Computed values

hybrid DFT (HSE06) predicts that MoPt2Ni (P4/mmm) has an elastic constant C13 of 133.8 GPa, an elastic constant C33 of 209.2 GPa, an elastic constant C44 of 132.8 GPa, a largest spin moment on one atom of 1.774 μB, a Poisson's ratio (Hill average) of 0.265 and a longitudinal speed of sound in a polycrystal of 4.560 km/s.